Calculated properties

a Si dangling bond (backed by three Si) with added SH near the interface of nitrided SiO2 on Si(001), 1.4 Å into the Si from interface 1 by DFT-HSE06 (remark: one site in one model; the site was built around H, so may be tight; a lower structure may be missing; its depth differs with its charge; not checked against measurements) → E_bind (>0 = bound) relative to free SH•, charge 0 before and after 2.91 eV, SH removal energy to a free SH radical with E_F at the silicon valence-band maximum 2.91 eV, binding energy (positive if bound) relative to a free SH radical, Fermi level at mid-gap of Si 2.91 eV, E_b relative to an isolated SH radical (positive if bound), E_F at the conduction-band minimum of Si 2.60 eV
a Si dangling bond (backed by three N) with added SH near the interface of Si3N4 on the polar faces of GaN, 1.0 Å into the amorphous Si3N4 from interface 2, the N face, (000-1), of GaN against Si3N4 by DFT-r2SCAN (remark: one site in one model; the site was built around H, so may be tight; a lower structure may be missing; the passivant also bonds to other atoms; a nearby site is lower; a lower state of another sort isn't counted; not checked against measurements) → E_bind (>0 = bound) relative to free SH•, charge 0 before and after 2.80 eV, E_bind (> 0 for bound) with respect to free SH•, E_F at CBM(GaN) 2.80 eV
As dangling bond (backed by two Ga) with added SH near the interface of Al2O3 on As-terminated GaAs(001), d = 0.7 Å into GaAs, interface 1: upper As-term. GaAs(001)/Al2O3 by DFT-r2SCAN (remark: one site in one model; the site was built around H, so may be tight; a lower structure may be missing; not checked against measurements) → E_bind (>0 = bound) relative to free SH•, charge +1 before and after 1.07 eV
an O vacancy with added SH near the interface of amorphous SiO2 on amorphous InGaZnO4, 0.8 Å into the amorphous InGaZnO4 from interface 1 by DFT-HSE06 (remark: one site in one model; a lower structure may be missing; the passivant doesn't stay bonded at the defect; includes a wider rearrangement of the stack; an unsure charge correction; not checked against measurements) → E_bind(SH) (relative to the isolated radical, Fermi energy at the VBM of amorphous InGaZnO4, positive if exothermic) 9.54 eV, BE vs. free SH radical (mid-gap E_F in a-InGaZnO4, positive = bound) 4.32 eV